| crystal | symmetry | case | functional | remark | result |
|---|---|---|---|---|---|
| trigonal MgCdSTe | P3m1 | -0.5% axial strain in the [0001] direction | optPBE-vdW | without LO-TO splitting | highest zone-center phonon 337 cm-1 |
| HgBe3S2Se2 | Cmm2 | - | HSE06 hybrid DFT | - | formation energy -0.8 eV/atom |
| orthorhombic Sr2CuAgF8 | Fmmm | - | GGA-PBEsol | - | elastic Debye temperature 316.1 K |
| Ca2Pb3Bi2O2 | P-4m2 | - | vdW-DF-cx | - | lowest optical phonon at the zone centre (negative if imaginary) 34.02 cm⁻¹ |
| cubic CaPb3F8 | Pm-3m | - | r2SCAN meta-GGA | - | formation energy -3.0 eV/atom |
| SrZn2PtGe | I4mm | - | GGA-PBEsol | without LO-TO splitting | highest zone-center phonon 210 cm-1 |
| cubic NiSi2 (nickel disilicide) | Fm-3m | (110) in-plane biaxial strain of -0.75% | GGA-PBEsol | - | calculated band gap 0.0 eV |
| MgHgZn2Te2Se2 | C2 | - | r2SCAN meta-GGA | - | mean electronic relative permittivity 7.255; long-wavelength refractive index (mean over directions) 2.693 |
| rhombohedral NaCeS2 | R-3m | - | r2SCAN meta-GGA | - | largest spin moment on one atom 0.993 μB |
| orthorhombic VNi5 | Cmmm | - | GGA-PBEsol | - | formation energy -0.2 eV/atom |
| tetragonal InAl4N5 | I-4m2 | - | GGA-PBEsol | - | elastic Debye temperature 703.7 K |
| trigonal Mg2HgZn5Se8 | P3m1 | - | DD-RSH-CAM | - | calculated band gap 2.0 eV |